First-principles data

Compound & Space group & Theory & Result \\
\hline
AgCuO2 & I4122 & HSE06 hybrid DFT & calculated VBM–CBM gap 1.44 eV \\
CdMnIn2Cl6 & R-3 & HSE06 hybrid DFT & calculated smallest valence-to-conduction band separation at the same k-point 3.62 eV \\
Cu3SiSeS3 & Cm & r2SCAN meta-GGA & maximum ρλ over the transport axes 24.4 ×10⁻¹⁶ Ω m² \\
AgHgAlF6 & P-31c & HSE06 hybrid DFT & calculated VBM–CBM gap 2.93 eV \\